Computed values

DFT (PBEsol) run on tetragonal sodium tetraiodoindate [I-4, no. 82] (remark: doubtful: it relaxed to a cell whose proportions differ from the given one's by over 8%) finished: formation energy from the elements = -0.92 eV atom⁻¹
HSE12 run on cubic Cs2KCuF6 [Fm-3m, no. 225], biaxially strained by -2.4% in the (111) plane (remark: without LO-TO splitting) finished: highest Γ-point phonon frequency = 517 cm⁻¹